First-principles data

GaN, Si-N pair (Si(Ga)–N(i)), charge +1, spin 1/2, about Cs symmetry, nucleus: Ga with 4 N at 1.93 to 1.95 Å, 4.55 Å from the atom with the most spin, mean of 2 alike
functional: DD-PBE0 on HSE06 geometries
nuclear quadrupole coupling constant (NQCC) of gallium-69: -5.54 MHz
N↑ − N↓ in the atom's Voronoi cell: 0.002 electrons